DFT results

We ran PBE0-D3(BJ)/SMD//B3LYP-D4 on the aqueous cleavage of the Si-O bond of SiF3-OSiH3 (a cluster model of SiO2) by water (helped by HF) (3 further explicit waters, etchant at 1 mol/L, associative path) (remark: this method missed its lab check; another of the molecules may react from a side branch more easily) and found that its activation free energy at 25 °C (largest rise from the reactants or any earlier minimum) is 45.7 kJ/mol and its base-10 logarithm of the per-bond Eyring rate in s⁻¹ at 25 °C and an etchant concentration of 1 mol L⁻¹ is 4.8.